Within HSE06, an atomically thin sheet of Ga<sub>2</sub>TeSe is found to have a computed band gap of 2.11 eV.

Within PET-OMAD-S (machine-learned potential), the (001) facet of WMo<sub>2</sub>Si<sub>6</sub> (C222, orthorhombic) (13.2 Å film) is found to have a surface energy of 1.83 J/m2.

A neutral Ti vacancy in ZrTiGe2 (Pmma) (32-atom cell) was studied in PBEsol, where its density of states within about 0.4 eV of the Fermi level equals 0.566 states/eV per atom.

ScGaAl<sub>6</sub>N<sub>8</sub> (P1, triclinic) was studied in r2SCAN, where its mean electron mass equals 0.31 m_e.

A (0001)-cut slab of CaMg<sub>2</sub>Sb<sub>2</sub> (about 8 Å thick) was studied in PBEsol, where its lattice constant a equals 4.643 Å, its mean distance to the nearest neighbour equals 2.855 Å and its height between the outermost atoms equals 4.993 Å.

Within PBEsol, the neutral point defect V<sub>Cu</sub> in Cu<sub>2</sub>Mn<sub>2</sub>AsSb (P4mm, tetragonal) (24-atom cell) is found to have a mean outward shift of the defect site's first shell of neighbours of -0.035 Å and a largest shift of a host atom of 0.223 Å.

The (11-20) surface of PdZn (R-3m) (5.7 Å film) was studied in LDA, where its work function equals 4.94 eV.

Within HSE06, an atomically thin sheet of α-tin monosulfide (Pnma, orthorhombic) (2 layers) is found to have an ionization energy of 4.85 eV. When SnS (Pnma) is measured, the ionisation energy is 4.71 eV (single crystal, 300 K, XPS).

The (11-20) facet of magnesium phosphide (P-3m1, trigonal) (12.4 Å film) was studied in PBE (remark: doubtful: it includes the strain energy of another functional's geometry), where its surface energy equals 0.85 J/m2.

Within SevenNet-0 (machine-learned potential), zinc-blende tin carbide (F-43m, cubic) is found to have an energy of formation of 0.74 eV/atom.

The (11-20) surface of CuInSSe (R3m) (4.0 Å film) was studied in PBE, where its mean distance to the nearest neighbour equals 2.364 Å, its distance between the film's outermost nuclei equals 2.479 Å and its shortest distance between two atoms equals 2.218 Å.

MoP (P-6m2) was studied in PBEsol (remark: doubtful: it includes the strain energy of another functional's geometry), where its energy of formation equals -0.76 eV/atom.